DFT results

With r²SCAN, we obtain for Co₅Pt₇ [Cm] a G of 86 GPa and an elastic modulus of 229 GPa.